According to SOGGA11, BaCaCuGa (space group R3m) has a heat of formation of -0.34 eV/atom.
At the HSE06 level, V2Ru (space group P-3m1) shows a C33 of 391.0 GPa, a C44 of 157.7 GPa, a Poisson's ratio (Voigt–Reuss–Hill average) of 0.305, a polycrystalline longitudinal sound velocity of 7.053 km s⁻¹, a transverse wave speed cT in a polycrystalline solid of 3.733 km s⁻¹ and a Debye temperature from elastic constants of 528.6 K.
According to r2SCAN, IrPt2Al2 (space group P-3m1) (at 20 gigapascals) has a calculated E_gap of 0.00 eV.
At the PBEsol level, Hf3CN2 (space group I4/mmm) shows a bulk resistivity × MFP, basal plane of 8.443 10⁻¹⁶ Ω m², a ρ0 × λ (∥ c) of 16.93 10⁻¹⁶ Ω m², a Poisson's ratio (Voigt–Reuss–Hill average) of 0.217, a polycrystalline longitudinal sound velocity of 6.201 km s⁻¹, a transverse wave speed cT in a polycrystalline solid of 3.728 km s⁻¹ and a Debye temperature from elastic constants of 540.9 K.